| Crystal | Symmetry | System | Method | Result |
|---|---|---|---|---|
| NiTa | #129 | - | DFT-LDA | lowest optical-branch frequency at the BZ center (negative for an imaginary mode) 140.3 1/cm |
| K2SrGeCl6 | #146 | - | DFT (PBEsol) | lowest optical-branch frequency at the BZ center (negative for an imaginary mode) 57.61 1/cm; mean high-frequency relative permittivity 3.112; direction-averaged n(0) 1.764; signed birefringence (nε − nω) -0.008 |
| GeTe2 | #60 | - | vdW-DF3-opt2 | lowest optical-branch frequency at the BZ center (negative for an imaginary mode) 15.36 1/cm |
| Sc3InAlN5 | #107 | - | PET-MAD-S 1.6 (machine-learned potential) | lowest optical-branch frequency at the BZ center (negative for an imaginary mode) -151.9 1/cm |
| SnC2O4 | #15 | - | r²SCAN+rVV10 | lowest optical-branch frequency at the BZ center (negative for an imaginary mode) 65.21 1/cm |
| AuCuSc2O4 | #187 | P = 4 GPa | PET-OMAD-S (machine-learned potential) | lowest optical-branch frequency at the BZ center (negative for an imaginary mode) 32.71 1/cm |
| BaMgGeSe4 | P4/nbm | - | PET-OMAD-S+D3(BJ) (machine-learned potential) | lowest optical-branch frequency at the BZ center (negative for an imaginary mode) 22.93 1/cm |
| Bi4As2Se3S | #8 | - | MACE-MPA-0 (machine-learned potential) | lowest optical-branch frequency at the BZ center (negative for an imaginary mode) 31.52 1/cm |
| ScZr2MgN | #123 | (001) in-plane biaxial strain of +2.4%, no out-of-plane cell relaxation | DFT (PBEsol) | lowest optical-branch frequency at the BZ center (negative for an imaginary mode) 172.9 1/cm |
| GeSiC2 | #160 | - | r2SCAN meta-GGA | lowest optical-branch frequency at the BZ center (negative for an imaginary mode) 172.3 1/cm; average κL at 300 K 188.2 W/mK; c-axis lattice thermal conductivity at 300 K 138.7 W/mK; orientation-averaged phonon thermal conductivity at 300 K for isotopically pure material 247.0 W/mK |
| IrGe | P213 | on the lattice of CoGe | DFT (PBEsol) | lowest optical-branch frequency at the BZ center (negative for an imaginary mode) 139.2 1/cm |
| MoRh2 | #63 | - | HSE06 hybrid DFT | lowest optical-branch frequency at the BZ center (negative for an imaginary mode) 116.7 1/cm |